When splitting of MoO2(C2H5)Br* into co-products MoO2Br* and C2H5* on the (110) face of molybdenum is calculated with RPBE//rev-vdW-DF2, the activation energy from the adsorbed reactant is 0.71 eV.